DFT results

With r2SCAN+rVV10, we obtain for the etch step (*O)2SiF2 + H2O(g) + H2O(g) → (*O)SiF2(OH) + *OH + H2O(g) (H2O breaking the Si-O back bond, with a second H2O as the proton's relay; once the site has reacted with 1 HF) on α-cristobalite SiO2(101) with 4.9 single silanols per nm² (1.63 nm² cell) (remark: the saddle covers only a later part of the step; the saddle covers only part of the step) a Si-O distance at the transition state (a bond that the reaction forms) of 1.66 Å, a O-H distance at the transition state (a bond that the reaction forms, shorter of two) of 0.98 Å, a O-H distance at the transition state (a bond that the reaction forms, longer of two) of 1.21 Å, a O-H distance at the transition state (a bond that the reaction breaks, shorter of two) of 1.21 Å, a O-H distance at the transition state (a bond that the reaction breaks, longer of two) of 1.80 Å and a scissile Si–O bond length in the transition structure of 1.87 Å.